compound & space group & functional & direct absorption onset at α = 1 μm⁻¹ [eV] & calculated blueshift of the absorption onset from the bandgap [eV] & direct absorption onset at α = 10 μm⁻¹ [eV] & linear absorption coefficient (direct transitions, 589 nm) [per μm] & ideal solar cell efficiency for a 0.5 μm thick absorber with direct absorption only [%] \\
\hline
MnIn2F6 & P-1, triclinic & r²SCAN+U shifted to the HSE06 gap & 3.84 & 0.29 & 4.38 & 0.00 & 0.2 \\
Ge2SiS6 & Ibam, orthorhombic & r²SCAN shifted to the HSE06 gap & 3.12 & 0.40 & 3.72 & 0.00 & 2.9 \\
Ca2I3Br & P-3m1 & r²SCAN+rVV10 shifted to the HSE06 gap & 5.04 & 0.23 & 5.48 & 0.00 & 0.0 \\
Na2FeGeCl6 & P1, triclinic & r²SCAN+U shifted to the HSE06 gap & 3.70 & 0.02 & 4.00 & 0.00 & 0.6 \\